La2Pt2In (space group No. 65)
functional: r2SCAN meta-GGA
elastic constant (C44): 22.3 GPa
elastic constant (C55): 43.3 GPa
elastic constant (C66): 38.0 GPa

Zr3PdCu2Al3 (space group No. 189)
functional: r2SCAN meta-GGA
field gradient Vzz (Al): 0.68 ×10²¹ V/m²
field gradient's asymmetry (Al): 0.74
quadrupole coupling size (Al): 2.43 MHz
highest NQR line (Al): 0.671 MHz

TaMnFe4 (space group F-43m)
functional: r2SCAN meta-GGA
interband ε2 (0.5 eV): 31
interband ε2 (0.75 eV): 58
interband ε2 (1 eV): 51
interband ε2 (1.25 eV): 42
interband ε2 (1.5 eV): 34
interband ε2 (2 eV): 32

KTbS2 (space group No. 166)
functional: r2SCAN+rVV10 shifted to the HSE06 gap
refractive index at long wavelengths: 2.16
electronic permittivity: 4.65
refractive index at 589 nm: 2.25
birefringence at long wavelengths: 0.104
birefringence at 589 nm: 0.131
Abbe number: 16